Computed values

crystal & space group & functional & thermoelastic relaxation strength Δ$_{TE}$ (HSE06, T = 300 K) [parts per thousand] \\
\hline
orthorhombic dysprosium gallium sulfide (Dy$_3$GaS$_6$) & Cmc2$_1$ & derived from first-order quasi-harmonic phonons in HSE06 (with r²SCAN's k-mesh correction) & 12.26 \\
orthorhombic lanthanum indium telluride (La$_2$InTe) & Cmcm & derived from first-order quasi-harmonic phonons in HSE06 (with r²SCAN's k-mesh correction) & 16.07 \\
Cs2MgS2 & Ibam & derived from first-order quasi-harmonic phonons in HSE06 (with r²SCAN's k-mesh correction) & 33.68 \\